Computed values

## TaMnGe(10-10) (P-62m, hexagonal), 5.6-Å-thick slab
HSE12s results
remark: doubtful: it includes the strain energy of another functional's geometry
surface energy: 2.4 J/m^2

## MgCdSSe(010) (Cm, monoclinic), 10.4-Å-thick slab
r2SCAN meta-GGA results
surface energy: 0.5 J/m^2

## In₅GaSb₆(100) (C2, monoclinic), 20.5-Å-thick slab
HISS+SOC results
remark: doubtful: it includes the strain energy of another functional's geometry
surface energy: 0.5 J/m^2

## W₄B₃(010) (C2/m, monoclinic), 7.7-Å-thick slab
HSE06 hybrid DFT results
remark: doubtful: it includes the strain energy of another functional's geometry
surface energy: 3.8 J/m^2